compound & space group & system & theory & ¹⁴N isotropic hyperfine coupling constant [MHz] & dipolar hyperfine coupling T of ¹⁴N (A∥ = A$_{iso}$ + 2T) [MHz] & ¹⁴N quadrupole coupling constant e²qQ/h [MHz] & EFG asymmetry parameter η & spin-up minus spin-down electron count in the atom's Voronoi cell [electrons] & s-orbital spin population in the atom's PAW sphere [electrons] \\
\hline
wurtzite AlN & P6$_{3}$mc & Ir$_{\mathrm{Al}}$ center, charge 0, spin 1, about C3v symmetry, nucleus: N with 3 Al at 1.85 to 1.88 Å and 1 Ir at 2.07 Å, 2.07 Å from the atom with the most spin, mean of 3 alike & HSE06 hybrid DFT & 6.36 & -2.23 & 1.91 & 0.06 & 0.172 & 0.006 \\